r2SCAN run on Ba4Sn3GeO12 (space group P1) (remark: doubtful: the cell and its end members may not have kept one structure) finished: mixing energy relative to BaGeO3 and BaSnO3 in the P212121 structure = 12.70 meV per atom